Computed values

CsCa2Au2 (space group I4/mmm); PBE; density 5.96 g/cm³; energy above competing phases 209 meV/atom; cohesive energy 2.57 eV/atom; states at Fermi level 0.46 per eV per atom
CaIrO3-type Al$_{2}$O$_{3}$; r²SCAN; formation energy -3.02 eV/atom; vs experiment: Al2O3 (α, R-3c): formation enthalpy -1675.7 kJ/mol